Simulation summary

- tetragonal Ag2FeGeS4 (I-4): r²SCAN average on-site force constant of Ag 45 N/m, average on-site force constant of Fe 131 N/m, average on-site force constant of Ge 231 N/m, average on-site force constant of S 137 N/m
- monoclinic Sr2Sn(OH)8 (P21/c): r²SCAN average on-site force constant of Sr 114 N/m, average on-site force constant of Sn 464 N/m, average on-site force constant of O 353 N/m, average on-site force constant of H 259 N/m
- orthorhombic TiW (Amm2): r²SCAN average on-site force constant of Ti 139 N/m, average on-site force constant of W 208 N/m
- TlSbF4 (P21/c): r²SCAN average on-site force constant of Tl 29 N/m, average on-site force constant of Sb 310 N/m, average on-site force constant of F 89 N/m
- tetragonal Rb2PdF4 (P4/mmm): r²SCAN average on-site force constant of Rb 40 N/m, average on-site force constant of Pd 402 N/m, average on-site force constant of F 108 N/m
- RhPSe (P213): r²SCAN average on-site force constant of Rh 278 N/m, average on-site force constant of P 232 N/m, average on-site force constant of Se 218 N/m
- Pd2CrO6 (P-1): r2SCAN+rVV10 average on-site force constant of Pd 597 N/m, average on-site force constant of Cr 280 N/m, average on-site force constant of O 224 N/m
- itsiite (Ba2CaSi4B2O14): r²SCAN average on-site force constant of Ba 91 N/m, average on-site force constant of Ca 145 N/m, average on-site force constant of Si 771 N/m, average on-site force constant of B 486 N/m, average on-site force constant of O 355 N/m
- Ag2Sc2TiS6 (P-31m): r²SCAN average on-site force constant of Ag 27 N/m, average on-site force constant of Sc 140 N/m, average on-site force constant of Ti 113 N/m, average on-site force constant of S 115 N/m
- hexagonal Y10RhAl3 (P63/mmc): r²SCAN average on-site force constant of Y 80 N/m, average on-site force constant of Rh 86 N/m, average on-site force constant of Al 58 N/m
- tetragonal Mn2FeF6 (P42/mnm): r2SCAN+U average on-site force constant of Mn 163 N/m, average on-site force constant of Fe 184 N/m, average on-site force constant of F 95 N/m
- spodiosite-type Ca2(PO4)Cl: r²SCAN average on-site force constant of Ca 114 N/m, average on-site force constant of P 1020 N/m, average on-site force constant of O 325 N/m, average on-site force constant of Cl 66 N/m
- monoclinic Co3(C2O4)(SeO3)2 (C2/m): r2SCAN+U average on-site force constant of Co 172 N/m, average on-site force constant of C 857 N/m, average on-site force constant of Se 532 N/m, average on-site force constant of O 313 N/m
- monoclinic MnCrF5 (C2/c): r2SCAN+U average on-site force constant of Mn 151 N/m, average on-site force constant of Cr 459 N/m, average on-site force constant of F 131 N/m
- tetragonal Lu2Si2O7 (P43212): r²SCAN average on-site force constant of Lu 263 N/m, average on-site force constant of Si 712 N/m, average on-site force constant of O 308 N/m
- triclinic Ti4O7 (P1): r2SCAN+U average on-site force constant of Ti 292 N/m, average on-site force constant of O 194 N/m
- rhombohedral Ba3Mn2O8 (R-3m): r2SCAN+U average on-site force constant of Ba 90 N/m, average on-site force constant of Mn 682 N/m, average on-site force constant of O 206 N/m
- rock-salt ScSb (Fm-3m): r2SCAN+rVV10 average on-site force constant of Sc 100 N/m, average on-site force constant of Sb 120 N/m
- tetragonal KTl(CN)4 (I41/a): r²SCAN average on-site force constant of K 18 N/m, average on-site force constant of Tl 185 N/m, average on-site force constant of C 710 N/m, average on-site force constant of N 630 N/m
- spinel Dy2CdS4: r2SCAN+rVV10 average on-site force constant of Dy 147 N/m, average on-site force constant of Cd 82 N/m, average on-site force constant of S 114 N/m
- tetragonal MgFeRhO4 (P4122): r2SCAN+U average on-site force constant of Mg 179 N/m, average on-site force constant of Fe 289 N/m, average on-site force constant of Rh 513 N/m, average on-site force constant of O 225 N/m
- orthorhombic Sr2Ga2O5 (Pbca): r²SCAN average on-site force constant of Sr 120 N/m, average on-site force constant of Ga 365 N/m, average on-site force constant of O 199 N/m
- AgMg2GaS4 (I-42m): r²SCAN average on-site force constant of Ag 44 N/m, average on-site force constant of Mg 111 N/m, average on-site force constant of Ga 187 N/m, average on-site force constant of S 140 N/m
- rhombohedral YCuF6 (R-3): r²SCAN average on-site force constant of Y 245 N/m, average on-site force constant of Cu 416 N/m, average on-site force constant of F 122 N/m